Simulation summary

Formula & Symmetry & Method & Density of states within about 0.2 eV of the Fermi level [states/eV per atom] \\
\hline
TiVSi$_4$ & #38 & rev-vdW-DF2 & 0.523 \\
NbWMo & #63 & DFT (PBE) & 0.467 \\